[r²SCAN+rVV10] CdIn2Br4 in Pbam: Cd–Br nearest-neighbor distance = 2.73 Å, In–Br nearest-neighbor distance = 3.17 Å
[r2SCAN] La2YSnO in P4/mmm: reflection dip wavelength λ_dip = 410 nm, minimum reflectance of the dip = 39 %
[r²SCAN+rVV10] InSb2Te4 in Cmcm: enthalpy of formation = -0.12 eV per atom
[r2SCAN] RaPb(BO3)2 in R-3: m_e* = 0.83 m0
[r2SCAN] Fe2BeP in Fm-3m: average Bader volume of Fe = 11.0 Å3, average Bader volume of Be = 1.8 Å3, average Bader volume of P = 12.3 Å3
[r2SCAN] Zr8Sn2C3N3 in P-3m1, Mössbauer hyperfine parameters of 119Sn: isomer shift (IS) at the Sn site relative to CaSnO3 or SnO2 = 2.04 mm/s, electric quadrupole splitting at the tin nucleus = 2.45 mm/s, electric field gradient V_zz at Sn = -29.5 ×10²¹ V/m², asymmetry parameter of the electric field gradient at Sn = 0.00
[r²SCAN+rVV10] K3TaBr8 in P63mc: average Bader volume of K = 23.1 Å3, average Bader volume of Ta = 12.1 Å3, average Bader volume of Br = 38.6 Å3
[r²SCAN + SOC] BiO(NO3) in Pcca: VB spin splitting = 0.00 meV, linear-in-k valence-band spin-splitting parameter = 0.00 eV Å, magnitude of the conduction-band spin splitting = 0.00 meV, spin-splitting coefficient α for conduction electrons = 0.00 eV Å
[r2SCAN] Zr2Si in I4/mmm: density of electronic states at ε_F = 0.54 per eV per atom
[r2SCAN] Mg4Al3 in P63/m: (ρλ)_max (worst transport axis) = 10.8 ×10⁻¹⁶ Ω m²
[r²SCAN+U] CuPd2O5 in C2/c: energy above the convex hull = 76 meV/atom, density ρ = 6.92 g cm⁻³
[r²SCAN+U] Ba2Ni(PO4)2 in P21/c: max. atomic-sphere spin moment m_s = 1.73 μ_B, stabilization energy of the best altermagnetic state over the best competing magnetic state = -1.1 meV per magnetic atom
[r²SCAN + SOC] Sr4PdTi3O12 in P-1: VB spin splitting = 0.00 meV, linear-in-k valence-band spin-splitting parameter = 0.00 eV Å, magnitude of the conduction-band spin splitting = 0.00 meV, spin-splitting coefficient α for conduction electrons = 0.00 eV Å
[r2SCAN] SrCa3Au in Cm: enthalpy of formation = -0.37 eV per atom
[r2SCAN] NaLaCu2P2 in P-3m1: lightness (L*) = 67, CIELAB red-green coordinate a* = 7, CIELAB yellow-blue coordinate b* = 6, chroma C* = 9
[r²SCAN+rVV10] Ba2Bi3Sb2 in C2/m: average Bader volume of Ba = 30.2 Å3, average Bader volume of Bi = 37.7 Å3, average Bader volume of Sb = 39.6 Å3
[r2SCAN] La2MgRh4As3 in P-4m2: reflection dip wavelength λ_dip = 700 nm, minimum reflectance of the dip = 44 %
[r2SCAN] Mg3In2Sn4 in C2/m: hyperbolic window width = 0.00 eV, mean interband ε″ (800–2500 nm) = 92
[r2SCAN] La6Mg2CoIr in I4/m: enthalpy of formation = -0.20 eV per atom
[r²SCAN shifted to the HSE06 gap] Na3In2RhO6 in C2/m: n_∞ = 1.99, high-frequency dielectric constant ε_∞ = 3.97, refractive index n (λ = 589 nm) = 2.05, long-wavelength Δn = 0.145, optical anisotropy Δn (589 nm) = 0.167, Abbe no. = 24
[r2SCAN] CeAuSiH in P-3m1: atomic volume = 16.9 Å3/atom
[r2SCAN] Ca2AcRuO6 in Pc: Ru spin moment magnitude (with SOC) = 1.59 μ_B
[r2SCAN] BaPt6Sb4 in I-42m: N(E_F) including spin-orbit coupling = 0.42 per eV per atom
[r²SCAN+rVV10] Cs2NbAtBr5 in Fmm2: calculated min. direct gap = 0.35 eV, calculated electronic band gap E_g with SOC included = 0.26 eV